Simulation summary

With r2SCAN on HSE06 geometries, we obtain for Cu replacing Hf in monoclinic hafnium dioxide (charge -2, spin 1/2, about C1 symmetry, nucleus: O with 1 Cu at 1.93 Å and 2 Hf at 2.01 to 2.08 Å, 1.93 Å from the atom with the most spin) a ¹⁷O C_Q of -2.43 MHz and a spin density integrated over the atom's Voronoi cell of 0.085 electrons.
With r2SCAN on HSE06 geometries, we obtain for F on O's site next to a vacancy of O in alpha-quartz SiO2 (P3221) (charge 0, spin 1/2, about C1 symmetry, nucleus: O with 2 Si at 1.62 to 1.65 Å, 1.65 Å from the atom with the most spin, the lower in isotropic coupling's size of 2 such) a ¹⁷O C_Q of -4.64 MHz and a spin density integrated over the atom's Voronoi cell of 0.063 electrons.